Calculated properties

Within r²SCAN, CoAl (Pm-3m) (in shear on (001) along [100], other stresses relaxed) (remark: run without spin, though a magnetic state lies lower at the highest stress) is found to have a shortest Co-Al distance (among the unstrained crystal's neighbours, at the highest stress) of 2.3 Å, a longest Co-Al distance (among the unstrained crystal's neighbours, at the highest stress) of 2.73 Å, a shortest Co-Co distance (among the unstrained crystal's neighbours, at the highest stress) of 2.74 Å, a longest Co-Co distance (among the unstrained crystal's neighbours, at the highest stress) of 3.15 Å, a shortest Al-Al distance (among the unstrained crystal's neighbours, at the highest stress) of 2.74 Å and a longest Al-Al distance (among the unstrained crystal's neighbours, at the highest stress) of 3.15 Å.